HSE06 on r2SCAN geometries run on amorphous InZnO_x (In/Zn = 1/1), O atom (bonded to 3 In and 1 Zn; 3.34 Å from the defect) at an O vacancy (charge +2; the missing O was bonded to 2 In and 2 Zn; nearest metals Zn at 2.3 Å, In at 2.5 Å, In at 2.7 Å, Zn at 3.1 Å and Zn at 3.2 Å) (remark: such values missed their lab check; a learned potential made the glass) finished: quadrupole coupling C_Q of ¹⁷O = 2.63 MHz
non-spin-polarized r2SCAN+rVV10//rev-vdW-DF2 run on CH₃CH(CH₃)O* → CH₃CHCH₃* + O* on the (110) surface of Al₃Ti (remark: the same calculation in rev-vdW-DF2 missed its lab check; these minima needn't be the lowest) finished: forward barrier from the local minimum just before the transition state = 0.831 eV, reverse barrier from the local minimum just after the transition state = 0.060 eV
DFT (r2SCAN) run on a-In–Ga–Zn–O with cation ratio In:Ga:Zn = 2:2:1, Ga atom (bonded to 4 O; 2.48 Å from the defect) at interstitial H (charge +1; as a hydroxyl; nearest metals Ga at 2.3 Å, Ga at 2.5 Å, Zn at 2.6 Å, In at 2.7 Å and Zn at 3.2 Å) (remark: not checked against measurements; a learned potential made the glass; without the cell's charged background, about 0.2 eV higher per unit of positive charge; with the core hole its sign may differ) finished: initial-state Ga 1s binding-energy shift (relative to its element's mean in the defect-free film) = -0.03 eV, initial-state Ga 1s binding-energy shift (relative to the same atom without the defect) = 0.38 eV
TASK on r2SCAN+rVV10 geometries run on shorted capacitor of monoclinic (P21/c) Hf0.5Zr0.5O2 (001) between Ti-ended TiN(111) electrodes, 8 cation planes thick, ordered alloy, clamped to the polar phase's lattice, twofold axis a along the polar phase's long axis, rock-salt TiN strained to fit the film, abrupt single-domain model (remark: not checked against measurements) finished: out-of-plane electric field in the film (magnitude) = 0.2 MV/cm